With PBEsol, we obtain for Sn at the (112̄1)[11̄00] symmetric tilt grain boundary in hcp Ru (1.19 solute atoms per nm²) (remark: the same calculation in r2SCAN missed its lab check) a segregation energy from its most stable site in bulk Ru (negative if bound) (most stable site) of -0.55 eV.